Task: estimate the r2SCAN result for silver hexacyanocobaltate (P-31m).
Answer: m<sub>n</sub>* parallel to the (001) plane 2.5 m_0 and electron m* (∥ c) 0.93 m_0

Q: What does r2SCAN give for AgPd(CO<sub>3</sub>)<sub>2</sub> (P-1)?
A: The electron mass 11° off the [1−10] direction is 4.7 m_0, the effective mass of electrons (20° from the normal to the a–c plane) is 11 m_0 and the electron m* at 14° relative to the c axis is 17 m_0.

Task: estimate the r2SCAN result for Rb<sub>2</sub>AgF<sub>5</sub> (P4/mmm).
Answer: electron m* (∥ c) 0.25 m_0

Q: What does r²SCAN+U give for MnV3O9 (C2/c)?
A: The conduction-band effective mass along b is 11 m_0, the electron m* at 4° relative to the c axis is 13 m_0 and the electron mass in a direction 4° away from the perpendicular to the b–c plane is 45 m_0.

Q: What does r²SCAN+rVV10 give for C<sub>15</sub>H<sub>10</sub>F<sub>2</sub>N<sub>2</sub>O<sub>5</sub> (Pc)?
A: The electron effective mass m<sub>e</sub>* at 10° from a is 1.2 m_0 and the effective electron mass at 10° to the ab-plane normal is 14 m_0.

Q: What does r2SCAN give for TlErCr<sub>2</sub>O<sub>8</sub> (P-3m1)?
A: The m<sub>n</sub>* parallel to the (001) plane is 1.5 m_0 and the electron m* (∥ c) is 14 m_0.

Q: What does r²SCAN+U give for AcCrAsO<sub>6</sub> (C2)?
A: The electron mass in a direction 22° away from the perpendicular to the b–c plane is 19 m_0 and the electron mass 21° off the [10−1] direction is 30 m_0.

Q: What does r2SCAN give for KLiV<sub>2</sub>O<sub>6</sub> (C2/c)?
A: The electron m* at 11° relative to the c axis is 3.3 m_0, the conduction-band effective mass along b is 12 m_0 and the electron mass in a direction 11° away from the perpendicular to the b–c plane is 26 m_0.

Task: estimate the r2SCAN result for Er2Be2GeO7 (P-421m).
Answer: m<sub>n</sub>* parallel to the (001) plane 0.45 m_0 and electron m* (∥ c) 0.58 m_0

Q: What does r²SCAN+rVV10 give for C<sub>10</sub>H<sub>6</sub>Cl<sub>3</sub>NO<sub>2</sub>S (P-1)?
A: The electron mass 3° off the [1−10] direction is 4.4 m_0, the electron mass 27° off the [110] direction is 13 m_0 and the effective mass of electrons along the ab-plane normal is 45 m_0.

Q: What does r2SCAN give for BaCuP2O7 (P-1)?
A: The electron effective mass along a is 9.0 m_0.

Q: What does r²SCAN+rVV10 give for C12H14O6 (P21/c)?
A: The electron m* at 4° relative to the c axis is 0.98 m_0 and the electron mass in a direction 4° away from the perpendicular to the b–c plane is 28 m_0.

Q: What does r²SCAN+rVV10 give for C<sub>20</sub>H<sub>18</sub>Cr (P2<sub>1</sub>/c)?
A: The conduction-band effective mass along b is 21 m_0.

Q: What does r2SCAN give for KGaPH (P3m1)?
A: The m<sub>n</sub>* parallel to the (001) plane is 0.13 m_0 and the electron m* (∥ c) is 0.61 m_0.

Q: What does r²SCAN+rVV10 give for C<sub>10</sub>H<sub>8</sub>HgI<sub>2</sub>N<sub>2</sub>S<sub>2</sub> (C2/c)?
A: The electron effective mass perpendicular to the bc plane is 1.2 m_0, the electron m* (∥ c) is 5.8 m_0 and the conduction-band effective mass along b is 6.6 m_0.

Q: What does r²SCAN+rVV10 give for Ba<sub>3</sub>Bi<sub>2</sub>Se<sub>6</sub> (C2/m)?
A: The conduction-band effective mass along b is 0.17 m_0 and the electron effective mass along a is 1.3 m_0.